Crystal	Theory	Remark	ΔE_seg (reference: same defect in bulk TiN, negative = segregation favored) [eV]
diffusion of the pair of substitutional Cu and a vacancy on Ti sites along the Σ3 (111)[1-10] symmetric tilt grain boundary in rock-salt TiN	GGA-PBEsol	not checked against measurements	0.12